Task: estimate the transition-state theory on HSE06-D3(BJ)//r2SCAN+rVV10 result for the reaction O-H* + MoCl5 → O-MoCl4* + HCl at a full inhibitor layer of (dimethylamino)trimethylsilane (bound by SiMe3(NMe2) + H* → SiC3H9* + C2H7N; 2.0 per nm²) on β-Si₃N₄(0001) surface terminated with 6.0 OH nm⁻² and 6.0 NH nm⁻² (1.50 nm² cell, gas at 10 Pa) (remark: not checked against measurements; from a constrained structure, not a true saddle; the slab has a lower form; with estimated vibrations).
Answer: Arrhenius activation energy of the reaction from the adsorbed state (400 °C) 1.81 eV, log10 of the rate constant of the reaction from the adsorbed state in s⁻¹ (400 °C) -1.4 and log10 of the reaction probability per collision (400 °C) -14.7

Task: estimate the transition-state theory on r2SCAN+rVV10 result for the reaction SiH3(NiPr2) → SiH2(NiPr2)* + H* (SiH3(NiPr2) = (diisopropylamino)silane) at a full inhibitor layer of (dimethylamino)trimethylsilane (bound by SiMe3(NMe2) → SiC5H14N* + ½ H2; 2.0 per nm²), less one molecule per cell, on W (110), bare (1.48 nm² cell, gas at 10 Pa) (remark: not checked against measurements; with estimated vibrations).
Answer: Arrhenius activation energy of the reaction from the adsorbed state (250 °C) 0.05 eV, log10 of the prefactor of the reaction from the adsorbed state in s⁻¹ (250 °C) 13.1, log10 of the rate constant of the reaction from the adsorbed state in s⁻¹ (250 °C) 12.6, log10 of the reverse rate constant in s⁻¹ (250 °C) 9.0 and log10 of the reaction probability per collision (250 °C) 0.0

Task: estimate the transition-state theory on optB88-vdW//r2SCAN+rVV10 result for the reaction O-H* + SiMe3Cl → O-SiMe3* + HCl (SiMe3Cl = chlorotrimethylsilane) on a-SiO₂ with an OH site density of 4.1 sites/nm² (1.45 nm² cell, gas at 10 Pa) (remark: r2SCAN+rVV10 missed its lab check on sticking probabilities; one patch of a glass that a learned potential made; the slab has a lower form).
Answer: Arrhenius activation energy of the reaction from the adsorbed state (250 °C) 1.50 eV, log10 of the rate constant of the reaction from the adsorbed state in s⁻¹ (250 °C) -3.2, log10 of the reverse rate constant in s⁻¹ (250 °C) -1.0 and log10 of the reaction probability per collision (250 °C) -10.2

Q: What does transition-state theory on rev-vdW-DF2//r2SCAN+rVV10 give for the reaction O-H* + Ru(EtCp)2 → O-Ru(EtCp)* + EtCpH (Ru(EtCp)2 = bis(ethylcyclopentadienyl)ruthenium) at a full inhibitor layer of acetylacetone (enol) (bound by Hacac + OH* → C5H7O2* + H2O; 3.3 per nm²) on a-HfO₂ with an OH site density of 6.7 sites/nm² (1.19 nm² cell, gas at 10 Pa) (remark: not checked against measurements; a higher saddle may lie on the way; a surface atom is drawn up, over an unknown barrier; an unconfirmed saddle; crowded by its periodic images; one patch of a glass that a learned potential made; with estimated vibrations)?
A: The Arrhenius activation energy of the reaction from the adsorbed state (250 °C) is 4.14 eV and the log10 of the rate constant of the reaction from the adsorbed state in s⁻¹ (250 °C) is -27.4.

Task: estimate the transition-state theory on optB88-vdW//r2SCAN+rVV10 result for the reaction hexyne → C6H9* + H* (by C-H scission; hexyne = 3-hexyne) on Ru (0001), bare (1.01 nm² cell, gas at 10 Pa) (remark: r2SCAN+rVV10 missed its lab check on sticking probabilities).
Answer: Arrhenius activation energy of the reaction from the adsorbed state (250 °C) 0.32 eV, log10 of the rate constant of the reaction from the adsorbed state in s⁻¹ (250 °C) 10.1, log10 of the reverse rate constant in s⁻¹ (250 °C) 7.2 and log10 of the reaction probability per collision (250 °C) 0.0

Task: estimate the transition-state theory on r2SCAN+rVV10 result for the reaction MoCl5 → MoCl4* + Cl* at a full inhibitor layer of acetylacetone (enol) (bound by Hacac → C5H7O2* + ½ H2; 2.7 per nm²), less one molecule per cell, on bare Cu(111) (1.48 nm² cell, gas at 10 Pa) (remark: not checked against measurements; an unconfirmed saddle; with estimated vibrations).
Answer: Arrhenius activation energy of the reaction from the adsorbed state (400 °C) 0.38 eV, log10 of the prefactor of the reaction from the adsorbed state in s⁻¹ (400 °C) 13.2, log10 of the rate constant of the reaction from the adsorbed state in s⁻¹ (400 °C) 10.3, log10 of the reverse rate constant in s⁻¹ (400 °C) 10.7 and log10 of the forward rate per site in s⁻¹, ignoring the reverse reaction (400 °C) 4.1

Task: estimate the transition-state theory on rev-vdW-DF2//r2SCAN+rVV10 result for the reaction Mo(NtBu)2(NMe2)2 → Mo(NtBu)(NMe2)2* + NtBu* (Mo(NtBu)2(NMe2)2 = bis(tert-butylimido)bis(dimethylamido)molybdenum) at a full inhibitor layer of bis(dimethylamino)dimethylsilane (bound by SiMe2(NMe2)2 → SiC6H17N2* + ½ H2; 2.0 per nm²), less one molecule per cell, on Mo (110), bare (1.54 nm² cell, gas at 10 Pa) (remark: not checked against measurements; an unconfirmed saddle; the inhibitors move aside, over an unknown barrier; with estimated vibrations).
Answer: Arrhenius activation energy of the reaction from the adsorbed state (250 °C) 0.23 eV, log10 of the rate constant of the reaction from the adsorbed state in s⁻¹ (250 °C) 10.9, log10 of the reverse rate constant in s⁻¹ (250 °C) 6.7 and log10 of the forward rate per site in s⁻¹, ignoring the reverse reaction (250 °C) 3.1

Task: estimate the transition-state theory on rev-vdW-DF2//r2SCAN+rVV10 result for the reaction O-H* + HfCl4 → O-HfCl3* + HCl at a full inhibitor layer of bis(dimethylamino)dimethylsilane (bound by SiMe2(NMe2)2 + H* → SiC4H12N* + C2H7N; 1.8 per nm²), less one molecule per cell, on a-Al₂O₃ with an OH site density of 7.2 sites/nm² (1.11 nm² cell, gas at 10 Pa) (remark: not checked against measurements; one patch of a glass that a learned potential made; the slab has a lower form; with estimated vibrations).
Answer: Arrhenius activation energy of the reaction from the adsorbed state (250 °C) 0.93 eV, log10 of the rate constant of the reaction from the adsorbed state in s⁻¹ (250 °C) 4.1, log10 of the reverse rate constant in s⁻¹ (250 °C) 11.7 and log10 of the reaction probability per collision (250 °C) 0.0